DFT results

At the DFT-LDA level, GaRu3 [I4/mmm] shows an electronic density of states near the Fermi level (within about 0.2 eV) of 1.136 states/eV per atom and an average Fermi velocity of 3.609 10⁵ m/s. According to SCAN, HgLu [Pm-3m] (same cell size and shape as LuAu) has an electronic density of states near the Fermi level (within about 0.2 eV) of 0.467 states/eV per atom and an average Fermi velocity of 7.281 10⁵ m/s.